We ran GGA-PBE on Sr4MgTi3O10 in I-4m2 and found that its density of states within about 0.4 eV of the Fermi level is 0.293 states/eV per atom.